CdI2 in P42/nmc | rVV10 | bulk modulus 17 GPa; vs lab value: CdI2 (phase not stated): bulk modulus 17.4 GPa
MnFePt2 in Pmmm | MACE-MPA-0 (machine-learned potential) | bulk modulus 193 GPa
antifluorite dimagnesium stannide | GGA-PBE | bulk modulus 41 GPa; vs lab value: bulk modulus 41.66 GPa (298 K, adiabatic)
YAlO3 in R3m | GGA-PBE | bulk modulus 169 GPa; vs lab value: YAlO3 (Pnma): bulk modulus 200.4 GPa
Al2AsBi in P3m1 | LDA | bulk modulus 56 GPa
ordered Na0.75Li0.25Br in P-43m | PET-OMAD-S (machine-learned potential) | bulk modulus 15 GPa
GaBP2 in R3m | PBE+D4 | bulk modulus 108 GPa
ThPd4Al8 in I4/mmm | GGA-PBEsol | bulk modulus 135 GPa
Nb (niobium metal) | PW91 | bulk modulus 175 GPa; vs lab value: bulk modulus 170.3 GPa (bcc, polycrystal, 298 K)
Co2AgCu2 in R-3m | PET-OMat-S (machine-learned potential) | bulk modulus 142 GPa
YIn2N3 in P-3m1 | GGA-PBE | bulk modulus 156 GPa
ZnF2 in Pbcn | CHGNet 0.3.0 (machine-learned potential) | bulk modulus 93 GPa; vs lab value: ZnF2 (P42/mnm): bulk modulus 105.2 GPa (adiabatic)
BaSr2Nb3O9 in P4/mmm | MACE-MPA-0 (machine-learned potential) | bulk modulus 166 GPa
SiC3O8 in C2 | SevenNet-l3i5 (machine-learned potential) | bulk modulus 75 GPa
TiIn in P4/mmm | PET-OMAD-S (machine-learned potential) | bulk modulus 98 GPa
Cd6SeSTe4 in C222 | PET-MAD-S 1.6+D3(BJ) (machine-learned potential) | bulk modulus 44 GPa
K2Mg2SbBi in P4mm | PET-OMat-S (machine-learned potential) | bulk modulus 20 GPa
Na2Al2SiPb in P4mm | PET-OMat-S (machine-learned potential) | bulk modulus 31 GPa
Li3SbS4 in P-43m | MACE-MPA-0+D3(BJ) (machine-learned potential) | bulk modulus 10 GPa
ordered Nb0.5Ta0.5C in P4/mmm | optB86b-vdW | bulk modulus 321 GPa
TaNb2N3 in P-6m2 | PET-OMat-S (machine-learned potential) | bulk modulus 327 GPa
rock salt lanthanum monosulphide in Fm-3m | GGA-PBEsol | bulk modulus 90 GPa; vs lab value: bulk modulus 89 GPa
RbTlSnF6 in P3m1 | GGA-PBE | bulk modulus 19 GPa
cubic lead titanium oxide, on the lattice of BaTiO3 | PET-OMat-S (machine-learned potential) | bulk modulus 139 GPa; vs lab value: unstrained PbTiO3 (P4mm): bulk modulus 81.56 GPa